Computed values

Crystal & Symmetry & Functional & Result \\
\hline
tetragonal ZnBe₃Se₄ & I-42m & hybrid DFT (HSE06) & calculated minimum direct band gap 3.54 eV; calculated E_gap with SO coupling 3.39 eV \\
monoclinic NaCr₂S₄ & P2/m & DFT (r2SCAN) & mean atomic volume 19.8 A^3/atom \\
orthorhombic Sr₄Mn₃O₁₀ & Cmce & r²SCAN+U & net magnetization 0.00 μB per atom \\
orthorhombic CaGa & Cmcm & DFT (r2SCAN) & calculated density 3.54 g/cm³; cohesive energy Ec 3.00 eV per atom; density of states at the Fermi level 0.444 per eV per atom \\
(211) cubic Ti₃Zn₂N surface & P4₁32 & DFT (r2SCAN) & surface energy γ 2.11 J m⁻² \\
glauberite (Na₂Ca(SO₄)₂) & - & DFT (r2SCAN) & bulk modulus B 49 GPa \\
hexagonal Hf₅CoSn₃ & P6₃/mcm & PBEsol+DMFT at 600 K with a fixed double counting, paramagnetic & band gap of the paramagnetic state from DMFT 0.0 eV; DMFT mass renormalization 1.10; electronic specific heat coefficient γ per formula unit from dynamical mean-field theory 22.1 mJ/(mol K²); DMFT instantaneous local magnetic moment 1.448 μB; DMFT persistent local moment 0.30 μB \\
BaZnF4 & Cmc21 & hybrid DFT (HSE06) & calculated minimum direct band gap 7.14 eV; calculated E_gap with SO coupling 7.14 eV \\
ScTi2Co3 & P4/mmm & DFT (r2SCAN) & critical strain at the ideal tensile strength 28 %; σ_ideal (tension ∥ c) 27.1 GPa \\
(101) triclinic Li₂SbSe₃ surface & P-1 & DFT (r2SCAN) & surface energy γ 0.23 J m⁻² \\
(001) tetragonal CoPd₇ surface & I4/mmm & DFT (r2SCAN) & surface energy γ 1.62 J m⁻² \\
monoclinic Ag₄TeSe₂ & C2/m & hybrid DFT (HSE06) & calculated bandgap energy 0.49 eV \\